| crystal | case | method | remark | result |
|---|---|---|---|---|
| (0001) face of ruthenium with 25% of its hcp hollows filled by oxygen in a 2×2 superstructure | C atom (bonded to 2 H and 2 C) of intact adsorbed Si(nPr)Cl3, adsorption density 0.99 nm⁻² | r²SCAN ΔSCF on r²SCAN+rVV10 geometries | not checked against measurements; at best metastable, as a reacted form is lower | core-level C 1s binding-energy shift (relative to C bonded to 2 H and 2 C in gaseous Si(nPr)Cl3, after adding the adsorbate-free surface's work function) -0.87 eV; initial-state part of the C 1s shift (relative to C bonded to 2 H and 2 C in gaseous Si(nPr)Cl3, after adding the adsorbate-free surface's work function) 0.78 eV; final-state (screening) part of the C 1s shift (relative to C bonded to 2 H and 2 C in gaseous Si(nPr)Cl3, after adding the adsorbate-free surface's work function) -1.65 eV |
| Si(100)-2×1 surface saturated with H–Si–Si–OH dimers, all oriented the same way within a row | C atom (in C5H8O2; bonded to H and 2 C) of reacted acetylacetone (enol) (inserted into a surface Si-Si bond), adsorption density 0.85 nm⁻² | PBEsol ΔSCF on r²SCAN+rVV10 geometries | not checked against measurements; other products may be lower | core-level C 1s binding-energy shift (relative to C bonded to H and 2 C in gaseous Hacac) -1.56 eV |
| bare GaN(10-10) surface | C atom (in CH3; bonded to 3 H, and to Ga of the surface) of reacted InMe3 (split into CH3In (on Ga and N), CH3 (on N) and CH3 (on Ga)), adsorption density 1.01 nm⁻² | r²SCAN ΔSCF on r²SCAN+rVV10 geometries | not checked against measurements; other products may be lower | core-level C 1s binding-energy shift (relative to C bonded to 3 H and In in gaseous InMe3) -1.09 eV; initial-state part of the C 1s shift (relative to C bonded to 3 H and In in gaseous InMe3) 0.28 eV; final-state (screening) part of the C 1s shift (relative to C bonded to 3 H and In in gaseous InMe3) -1.37 eV |
| SiO2(101) (α-cristobalite, single SiOH: 4.9 nm⁻²) | C atom (in C2H5Al; bonded to 3 H and Al) of the adsorbed product of the step O-AlMe2* + H → O-AlMe(CH2)* + H2 (earlier: AlMe3 monomer binds at O-H and loses Me as CH4), adsorption density 0.61 nm⁻² | r²SCAN ΔSCF on r²SCAN+rVV10 geometries | not checked against measurements; the product may have lower forms | core-level C 1s binding-energy shift (relative to C bonded to 3 H and Al in gaseous AlMe3) -0.29 eV; initial-state part of the C 1s shift (relative to C bonded to 3 H and Al in gaseous AlMe3) 0.34 eV; final-state (screening) part of the C 1s shift (relative to C bonded to 3 H and Al in gaseous AlMe3) -0.63 eV |
| Ir(111) with one fcc-bound O atom per four top-layer Ir atoms (2×2 periodicity) | C atom (bonded to 3 H and Si; one of 3 alike) of intact adsorbed SiMe3(NMe2), adsorption density 0.98 nm⁻² | PBEsol ΔSCF on r²SCAN+rVV10 geometries | not checked against measurements; at best metastable, as a reacted form is lower | core-level C 1s binding-energy shift (relative to C bonded to 3 H and Si in gaseous SiMe3(NMe2), after adding the adsorbate-free surface's work function) -0.18 eV |
| hydroxylated (-111) face of monoclinic-phase HfO2 bearing 2.3 terminal and 2.3 bridging OH groups per square nanometer | C atom (in C7H9Ru; bonded to 3 C and Ru) of the adsorbed product of the step O-H* + Ru(EtCp)2 → O-Ru(EtCp)* + EtCpH, adsorption density 0.76 nm⁻² | PBEsol ΔSCF on r²SCAN+rVV10 geometries | not checked against measurements; the product may have lower forms | core-level C 1s binding-energy shift (relative to C bonded to 3 C and Ru in gaseous Ru(EtCp)2) 0.14 eV |
| clean NiSi(010) (Pnma setting, b the shortest axis) | C atom (bonded to 3 H and N; one of 2 alike) of intact adsorbed HNMe2, adsorption density 0.89 nm⁻² | PBEsol ΔSCF on r²SCAN+rVV10 geometries | not checked against measurements; the thin slab distorts; the surface is metastable, as it has a lower form | core-level C 1s binding-energy shift (relative to C bonded to 3 H and N in gaseous HNMe2, after adding the adsorbate-free surface's work function) -0.44 eV |
| clean C54 TiSi2(001) surface | C atom (in C3H9Pt; bonded to 3 H and Pt) of reacted Pt(MeCp)Me3 (split into C3H9Pt (on Si and Ti) and C6H7 (on Ti)), adsorption density 0.64 nm⁻² | RPBE ΔSCF on r²SCAN+rVV10 geometries | not checked against measurements; the thin slab distorts; the surface is metastable, as it has a lower form; other products may be lower | core-level C 1s binding-energy shift (relative to C bonded to 3 H and Pt in gaseous Pt(MeCp)Me3, after adding the adsorbate-free surface's work function) -1.84 eV |